DFT results

## Nb8CuNi3In12 (space group R-3m)
BEEF-vdW results
volume per atom: 19 Å³/atom

## Sr2ZnAsPO8 (space group R3m)
MACE-MPA-0 (machine-learned potential) results
volume per atom: 13 Å³/atom

## MgIn2SiTeSe3 (space group Cm)
DFT-PBEsol results
volume per atom: 26 Å³/atom

## PdNiIn2Bi (space group P3m1), ε_biax = +0.75% in the (10-10) plane
PET-OMat-S (machine-learned potential) results
volume per atom: 21 Å³/atom